| formula | space group | case | functional | remark | result | expt. |
|---|---|---|---|---|---|---|
| CuRuMoW | Pmm2 | - | HISS+SOC | - | volume 14.0 A^3/atom | - |
| PdOsP | F-43m | - | PBEsol | - | formation enthalpy -0.25 eV per atom | - |
| wurtzite BP | P63mc | +1.6% uniaxial strain along [11-20] | HSE06 | - | theoretical band gap 1.68 eV | unstrained BP (phase not stated): band gap 2.1 eV (approximate value) |
| PtMoTa₂ | Fm-3m | - | PBEsol | - | electronic DOS in a window of about ±0.2 eV centered on the Fermi energy 1.023 states/eV per atom; mean Fermi velocity ⟨v_F⟩ 3.858 10⁵ m/s | - |
| Bi₂MgSrK₂ | P-4m2 | - | PBEsol | - | formation enthalpy -0.57 eV per atom | - |
| PbAu₃Ba₂ | Pmm2 | - | PET-MAD-S 1.6 (machine-learned potential) | - | volume 30.3 A^3/atom | - |
| AuNa₂KS₂ | Pnnm | - | PBEsol | without LO-TO splitting | ω_max(Γ) 376 cm-1 | - |
| LiO (lithium peroxide) | C2/m | -2.4% uniaxial strain along [010] | PET-OMat-S+D3(BJ) (machine-learned potential) | - | average κ_L at room temperature 14.72 W/(m K); mean phonon thermal conductivity κ_ph at room temperature, excluding phonon-isotope scattering 14.86 W/(m K) | - |
| Cd₂PbSeS₂ | Cm | - | r²SCAN | - | density 5.429 g cm⁻³; mean NN distance 2.597 Å; unit-cell edge length a 13.80 Å; b-axis length 4.297 Å; cell length c 6.337 Å; angle β between the conventional lattice vectors a and c 110.5 deg | - |
| Ga3AlPAs3 | R3m | at 2 GPa | HSE06 | without LO-TO splitting | ω_max(Γ) 398 cm-1 | - |
| Au₅Co | Cmmm | - | r²SCAN | not the ground state | electronic DOS in a window of about ±0.2 eV centered on the Fermi energy 0.315 states/eV per atom; spin polarisation in the vicinity of the Fermi level -16.35 %; largest atomic spin magnetic moment 2.056 μB | - |
| Al₃In₃PAs₅ | P3m1 | - | LDA | - | volume 24.3 A^3/atom | - |
| HgSb₂Se₂Cl₂ | C2/m | - | r²SCAN | - | volume 29.5 A^3/atom | - |
| Tl₂Se₃ (thallium(III) selenide) | C2/c | - | PBEsol | - | electronic DOS in a window of about ±0.2 eV centered on the Fermi energy 0.555 states/eV per atom | - |
| HfMg₆O₈ | Fm-3m | - | r²SCAN | - | low-frequency dielectric constant 11.6 | - |
| SnHgAg₂SeS₃ | Cm | - | r²SCAN | - | formation enthalpy -0.32 eV per atom | - |